Simulation summary

| Crystal | Symmetry | experimental value | Method | Result |
|---|---|---|---|---|
| Bi3 O11 Pt3 | No. 201 | - | DFT (r2SCAN) | ρ 11.07 g/cm3; ΔE vs. competing phases -42 meV atom⁻¹; cohesive energy (E_coh) 4.24 eV per atom; density of states at the Fermi level 0.35 per eV per atom |
| K2PtCl6-type rubidium hexachlorotellurate(IV) | - | density = 3.146 g/cm³ | DFT (r2SCAN) | ρ 3.10 g/cm3; ΔE vs. competing phases -87 meV atom⁻¹; cohesive energy (E_coh) 2.77 eV per atom |